Simulation summary

am-Al2O3 with a surface OH concentration of 7.2 per nm², surface Al atom (bonded to 4 O, and to O of the adsorbate; 1.1 Å below the adsorbate-free surface's top heavy atom) beside intact adsorbed Hf(MeCp)2Me(OMe), coverage 0.45 per nm² / r2SCAN ΔSCF on r2SCAN+rVV10 geometries (remark: its lab check passed, but had no case like this; one small patch, and a learned potential made the glass; the surface is metastable, as it has a lower form; a bond of the surface opens) / core-level Al 2p3/2 binding-energy shift (relative to the substrate's own line) 0.28 eV / initial-state part of the Al 2p3/2 shift (relative to the substrate's own line) 0.13 eV / final-state (screening) part of the Al 2p3/2 shift (relative to the substrate's own line) 0.15 eV